{"formula": "In-Ga-Zn oxide (amorphous, 2:1:3 metal atomic ratio)", "case": "O atom (bonded to 1 In and 3 Zn; 2.92 Å from the defect) at an O vacancy holding one H (charge +1; as H on metal; the missing O was bonded to 1 In, 1 Ga and 2 Zn; nearest metals Ga at 1.8 Å, Zn at 2.0 Å, Zn at 2.4 Å, In at 2.6 Å and Zn at 3.5 Å)", "xc": "HSE06 on r²SCAN geometries", "remark": "such values missed their lab check; a learned potential made the glass", "oxygen-17 quadrupolar coupling C_Q [MHz]": -1.87}
{"formula": "amorphous InGaZnO4 (cooled at 3 K/ps)", "case": "O atom (bonded to 1 In, 2 Ga and 1 Zn; 4.00 Å from the defect) at interstitial H (charge -1; as a hydroxyl; nearest metals Zn at 2.2 Å, In at 2.6 Å, Ga at 2.6 Å, In at 2.7 Å and In at 2.8 Å)", "xc": "r2SCAN meta-GGA", "remark": "such values missed their lab check; a learned potential made the glass; metals trap two of the electrons, and in HSE06 such forms are almost never as stable as charge +1; includes a lasting rearrangement of the glass", "oxygen-17 quadrupolar coupling C_Q [MHz]": -2.22, "electric field gradient asymmetry parameter": 0.44}